r2SCAN+rVV10 gives NbReSeTe3 (space group P3m1, no. 156) (remark: without LO-TO splitting) a highest optical phonon frequency at Γ of 278 1/cm.